First-principles data

TaB₂(100) surface (I4₁/amd, no. 141) (7.9 Å slab) was studied in DFT (PBEsol), where its density of states within about 0.2 eV of the Fermi level equals 0.263 states/eV per atom.